DFT results

Compound, Case, Theory, Remark, Result
reaction Ni(dmap)2* + O* → Ni(CH3N(CH2)CH2CH(CH3)O)(dmap)* + OH* on Ni(111), dmap: 1-dimethylamino-2-propoxide, optB88-vdW//rev-vdW-DF2, the same calculation in rev-vdW-DF2 missed its lab check, activation energy Ea (reference: reactants adsorbed separately) 1.47 eV
a free-standing (111) film of 8 cation layers cut from polar orthorhombic (Pca21) Hf0.5Zr0.5O2, "polar axis c, Hf and Zr in alternate planes, bare", r2SCAN+rVV10, not checked against measurements, cation Bader charge averaged over cation layer 7 (layer 1 at the positive polar face) 2.68 e; cation Bader charge averaged over cation layer 8 (layer 1 at the positive polar face) 2.64 e
the gas-phase dissociative ionization e⁻ + BI → B⁺ + I + 2 e⁻, -, ωB97M-V//ωB97X-D3(BJ), not checked against measurements, "Eth (thermochemical, 0 K) 11.60 eV"
amorphous Al2O3 with 7.2 OH per nm², "reaction O-H* + MoOCl4 → O-MoOCl3* + HCl at a full inhibitor layer of (dimethylamino)trimethylsilane (bound by SiMe3(NMe2) + H* → SiC3H9* + C2H7N; 2.7 per nm²), less one molecule per cell,, 1.11 nm² cell", HSE06-D3(BJ)//r2SCAN+rVV10, not checked against measurements; one patch of a glass that a learned potential made; the slab has a lower form, "apparent barrier (transition state vs. separated reactants) -0.85 eV; energy barrier with respect to the adsorbed state 0.16 eV; ETS(inhibited) − ETS(uninhibited), each at its best site 0.52 eV; ΔE_rxn (separated reactants → adsorbed products) -1.70 eV; ΔE, separated reactants → separated products -1.45 eV"
clean Ru(0001), "reaction RuCp2 → C10H9Ru* + H* (by C-H scission; RuCp2 = bis(cyclopentadienyl)ruthenium) at a full inhibitor layer of ethanol (bound by EtOH → C2H5O* + ½ H2; 5.7 per nm²), less one molecule per cell,, 1.57 nm² of surface per supercell", rev-vdW-DF2//r2SCAN+rVV10, "not checked against measurements; the inhibitors move aside, over an unknown barrier", ΔE_rxn (separated reactants → adsorbed products) -0.03 eV
Cu2O(100) with 5.6 bridging OH per nm² (a model of copper's native oxide), "tetrakis(dimethylamido)hafnium adsorbed on a full inhibitor layer of acetylacetone (enol) (bound by Hacac + OH* → C5H7O2* + H2O; 2.8 per nm²), 1.43 nm² cell, gas at 10 Pa", transition-state theory on HSE06-D3(BJ)//r2SCAN+rVV10, not checked against measurements; with estimated vibrations, "log₁₀ of the equilibrium fractional surface coverage of the undissociated molecule at 250 °C, reactions excluded -9.8"
ZrO2 (polar orthorhombic Pca2₁) doped with In on 6.25% of the cation sublattice and charge-balanced by vacancies on 1.56% of O sites, "Zr30In2O63 SQS (one configuration), (111) film, in-plane strain 0% biaxial, single domain, long axis labelled 1, polarization axis labelled 3 with its sense taken from the fluorite parent", r2SCAN+rVV10, not checked against measurements, second-order elastic constant C44 82 GPa; second-order elastic constant C55 79 GPa; second-order elastic constant C66 111 GPa
HF2⁻ attack on Ge(SiH3)2F–H (molecular model of SiGe) in water with rupture of the Ge–H bond, "explicit solvation by 3 extra waters, 1 molar etchant, direct channel, not via an adduct", LC-ωPBE-D3(BJ)/SMD//B3LYP-D4, this method missed its lab check; ωB97M-V's barriers for Ge and SiGe are far above those from measured etch rates, "Gibbs free energy barrier at 25 °C (largest rise from the reactants or any preceding minimum) 125.2 kJ mol⁻¹; log₁₀(k_TST/s⁻¹) per bond (25 °C, [etchant] = 1 M) -9.1"
clean Ge(100)-p(2×2) with buckled dimers, "Hf atom (bonded to 4 Cl, and to Ge of the surface) of intact adsorbed HfCl4, adsorbate coverage of 0.78 per nm²", r2SCAN+rVV10, -, smallest bonded Hf–Cl distance 2.30 Å; largest bonded Hf–Cl distance 2.48 Å; Hf–Ge bond length to the surface 2.72 Å; z coordinate relative to the highest non-hydrogen atom of the slab without adsorbate 1.9 Å
the gas-phase reaction Al(iPr-amd)(CH3)2 → Al(CH3)2 + iPr-amd, "iPr-amd: N,N'-diisopropylacetamidinate", optB88-vdW//PBE0-D3(BJ), not checked against measurements, enthalpy change for the reaction at 298 K 479.1 kJ mol⁻¹
β-Si3N4(0001) surface with 6.0 NH2 and 6.0 NH groups per nm², "adsorbed product of the step N-HfCl3* + NH3 → N-HfCl2(NH2)* + HCl (earlier: HfCl4 binds at N-H and loses Cl as HCl), adsorbate coverage of 0.67 per nm²", r2SCAN on r2SCAN+rVV10 geometries, the product may have lower forms, adsorption-induced vacuum level shift ΔE_vac (relative to the surface without adsorbate) 1.36 eV
electron-attachment-induced fragmentation of vapor-phase MoO(NH2)2 into Mo(NH2)2⁻ and neutral O, -, r2SCAN-D4//ωB97X-D3(BJ), not checked against measurements; a ground state's spin is unsure, "Eth (thermochemical, 0 K) 6.31 eV"